Calculated properties

With r2SCAN molecular dynamics, we obtain for one impact of a neutral 25 eV Cl atom on fluorinated (-111) surface of monoclinic HfO2 with 18.3 fluorine atoms per square nanometer (normal incidence, impact parameter 1.14 Å to F (1.0 Å above the top) and 1.30 Å to Hf (0.5 Å below the top), slab at 0 K) (remark: not checked against measurements; one trajectory, not a mean) a kinetic energy of the reflected Cl of 0.67 eV, a share of its energy that the reflected Cl keeps of 2.7 %, an exit angle of the reflected Cl (from the normal) of 41 degrees and a scattering angle of the reflected Cl (from its incident direction) of 139 degrees.